DFT results

## C6H12N2S4 (P-1), at 2 GPa
r²SCAN+D3(BJ) results
longest distance from H to its first shell of neighbours: 1.090 Å
change in volume: -8.707 %

## C$_{26}$H$_{16}$O$_{2}$ (No. 14), at 0.5 gigapascals
HSE06+D3 results
longest distance from H to its first shell of neighbours: 1.084 Å
change in volume: -4.317 %